Calculated properties

Formula; Symmetry; Method; Remark; Average volume per atom [A^3/atom]
CrVO₃; R32; PET-OMat-S (machine-learned potential); not the ground state; 10.5